With r2SCAN meta-GGA, we obtain for Sc3TiB8 [P6/mmm] a formation energy of -0.9 eV atom⁻¹.
Calculations on NbCuO₃ [R3c, rhombohedral] (gap: HSE06, wavelength: 193, period: 100, width: 30, height: 150) with an index that was given by hand (remark: with an index that was given by hand) yield a wire-grid polarizer extinction ratio at 193 nm of 45.1 dB, a TM transmittance of the wire-grid polarizer at 193 nm of 28 %, a refractive index n of the film at 193 nm of 2.24 and a film extinction coefficient at 193 nm of 1.11.
With r2SCAN meta-GGA, we obtain for Al₄CoFe₂Mn [P4/mmm, tetragonal] a shear modulus μ of 83 GPa and a Young modulus of 205 GPa.
Calculations on MnGe₂O₅ [Pnma, orthorhombic] with HSE06 hybrid DFT yield a magnetization M of 0.0 Bohr magnetons per atom.
With r2SCAN meta-GGA, we obtain for K2YHf2O2N3 [R-3m] a magnetization M of 0.0 Bohr magnetons per atom.
With r2SCAN+rVV10, we obtain for Zn₂AsI [I-42d, tetragonal] a phononic thermal conductivity κph parallel to the crystallographic a axis at 300 K from the BTE at the r2SCAN level of 1.17 W m⁻¹ K⁻¹, a b-axis lattice thermal conductivity at 300 K from the Boltzmann transport equation with r2SCAN of 1.17 W m⁻¹ K⁻¹, a c-axis lattice thermal conductivity at 300 K from the Boltzmann transport equation with r2SCAN of 1.39 W m⁻¹ K⁻¹, a phonon mean free path at 50% cumulative lattice thermal conductivity at 300 K (BTE, r2SCAN) of 16.1 nm, an isotopically pure average lattice thermal conductivity at 300 K (r2SCAN, BTE) of 1.25 W m⁻¹ K⁻¹ and a four-phonon scattering fraction for heat-carrying modes at 300 K from the Boltzmann transport equation with r2SCAN of 21.0 %.
Calculations on Al₃BC [P3m1, trigonal] with r2SCAN meta-GGA yield a magnetization M of 0.0 Bohr magnetons per atom.
With r2SCAN meta-GGA, we obtain for InAlF6 [R-3] a shear modulus μ of 38 GPa and a Young modulus of 80 GPa.
With r2SCAN meta-GGA, we obtain for Bi₃La₁₉Ba₅S₂₉ [P1, triclinic] a magnetization M of 0.0 Bohr magnetons per atom.
With r2SCAN meta-GGA, we obtain for W₆BaBr₁₁Cl₃(10-14) [R3, rhombohedral] a γ_surf of 0.2 J/m^2.
With r2SCAN meta-GGA, we obtain for Rh₃Ca₂Sb(10-17) [R-3m, rhombohedral] a γ_surf of 1.3 J/m^2.
With r2SCAN meta-GGA, we obtain for YSF(11-22) [P-6m2, hexagonal] an ionization potential of 5.7 eV.
With a model fitted to full electron-phonon transport (PBEsol, on bands fitted to HSE06's), we obtain for CsSb₃O₈ [P-3m1, trigonal] (carriers: electrons) a highest direction-averaged electron power factor (PF), modelled by a fit to full matrix elements of 1.9 μW/(cm K²).
With r2SCAN meta-GGA, we obtain for HfTa3O6 [R-3] a formation energy of -2.9 eV atom⁻¹.
With r2SCAN+U, we obtain for K₄Cu₃O₅B [P2₁/m, monoclinic] a magnetization M of 0.0 Bohr magnetons per atom.
With r2SCAN+rVV10, we obtain for PbSiAsO6 [P312] a K0 of 163 GPa.